CaCs2Se2 (space group No. 72)
functional: r²SCAN+rVV10
BTE-calculated LTC along the a axis at room temperature using r2SCAN: 0.53 W/m·K
lattice thermal conductivity along the b axis at room temperature (BTE, r2SCAN): 0.36 W/m·K
κ_L along c at room temperature (r2SCAN-BTE): 0.83 W/m·K
phonon mean free path at which the normalized cumulative κ_L reaches 0.5 (BTE with r2SCAN, T = 300 K): 4.0 nm
isotopically pure average lattice thermal conductivity at room temperature (r2SCAN, BTE): 0.58 W/m·K
r2SCAN BTE 4ph share of heat-carrying phonon scattering at room temperature: 17.0 %

ordered Mg0.5Hg0.5Te (space group No. 160)
functional: r²SCAN
BTE-calculated LTC along the a axis at room temperature using r2SCAN: 2.04 W/m·K
lattice thermal conductivity along the b axis at room temperature (BTE, r2SCAN): 2.04 W/m·K
κ_L along c at room temperature (r2SCAN-BTE): 1.33 W/m·K
phonon mean free path at which the normalized cumulative κ_L reaches 0.5 (BTE with r2SCAN, T = 300 K): 23.3 nm
isotopically pure average lattice thermal conductivity at room temperature (r2SCAN, BTE): 1.82 W/m·K
r2SCAN BTE 4ph share of heat-carrying phonon scattering at room temperature: 31.0 %

Ba4Se3Br (space group I4/mmm)
functional: r²SCAN+rVV10
remark: without scattering by electrons; metallic, and in good metals electrons carry most of the heat; the lattice part leaves out scattering by electrons, so may be too high
BTE-calculated LTC along the a axis at room temperature using r2SCAN: 9.55 W/m·K
lattice thermal conductivity along the b axis at room temperature (BTE, r2SCAN): 9.55 W/m·K
κ_L along c at room temperature (r2SCAN-BTE): 7.96 W/m·K
isotopically pure average lattice thermal conductivity at room temperature (r2SCAN, BTE): 9.15 W/m·K
lattice thermal conductivity along the most conductive direction at room temperature (BTE, r2SCAN): 9.55 W/m·K

wurtzite-stannite CdCu2GeS4 (space group No. 31)
functional: r²SCAN
BTE-calculated LTC along the a axis at room temperature using r2SCAN: 4.89 W/m·K
lattice thermal conductivity along the b axis at room temperature (BTE, r2SCAN): 3.78 W/m·K
κ_L along c at room temperature (r2SCAN-BTE): 4.73 W/m·K
phonon mean free path at which the normalized cumulative κ_L reaches 0.5 (BTE with r2SCAN, T = 300 K): 143.0 nm
isotopically pure average lattice thermal conductivity at room temperature (r2SCAN, BTE): 4.52 W/m·K
r2SCAN BTE 4ph share of heat-carrying phonon scattering at room temperature: 16.0 %

Sb2Te3 (space group R-3m)
functional: r²SCAN+rVV10
BTE-calculated LTC along the a axis at room temperature using r2SCAN: 2.05 W/m·K
lattice thermal conductivity along the b axis at room temperature (BTE, r2SCAN): 2.05 W/m·K
κ_L along c at room temperature (r2SCAN-BTE): 0.72 W/m·K
phonon mean free path at which the normalized cumulative κ_L reaches 0.5 (BTE with r2SCAN, T = 300 K): 15.1 nm
isotopically pure average lattice thermal conductivity at room temperature (r2SCAN, BTE): 1.62 W/m·K
r2SCAN BTE 4ph share of heat-carrying phonon scattering at room temperature: 9.3 %
measured: thermal conductivity = 4 W/(m K) (in the basal plane, bulk, approximate), thermal conductivity = 1 W/(m K) (along c, bulk, approximate)

Ba2GeSe (space group No. 63)
functional: r²SCAN
remark: without scattering by electrons; metallic, and in good metals electrons carry most of the heat; the lattice part leaves out scattering by electrons, so may be too high
BTE-calculated LTC along the a axis at room temperature using r2SCAN: 3.88 W/m·K
lattice thermal conductivity along the b axis at room temperature (BTE, r2SCAN): 1.29 W/m·K
κ_L along c at room temperature (r2SCAN-BTE): 3.95 W/m·K
isotopically pure average lattice thermal conductivity at room temperature (r2SCAN, BTE): 3.08 W/m·K
lattice thermal conductivity along the most conductive direction at room temperature (BTE, r2SCAN): 3.95 W/m·K

SnAl2O4F2 (space group No. 62)
functional: r²SCAN
BTE-calculated LTC along the a axis at room temperature using r2SCAN: 8.12 W/m·K
lattice thermal conductivity along the b axis at room temperature (BTE, r2SCAN): 9.23 W/m·K
κ_L along c at room temperature (r2SCAN-BTE): 7.92 W/m·K
phonon mean free path at which the normalized cumulative κ_L reaches 0.5 (BTE with r2SCAN, T = 300 K): 45.8 nm
isotopically pure average lattice thermal conductivity at room temperature (r2SCAN, BTE): 8.56 W/m·K
r2SCAN BTE 4ph share of heat-carrying phonon scattering at room temperature: 2.7 %

zinc-blende BePo (space group F-43m)
functional: r²SCAN
BTE-calculated LTC along the a axis at room temperature using r2SCAN: 49.22 W/m·K
lattice thermal conductivity along the b axis at room temperature (BTE, r2SCAN): 49.22 W/m·K
κ_L along c at room temperature (r2SCAN-BTE): 49.22 W/m·K
phonon mean free path at which the normalized cumulative κ_L reaches 0.5 (BTE with r2SCAN, T = 300 K): 153.1 nm
isotopically pure average lattice thermal conductivity at room temperature (r2SCAN, BTE): 49.22 W/m·K
r2SCAN BTE 4ph share of heat-carrying phonon scattering at room temperature: 11.9 %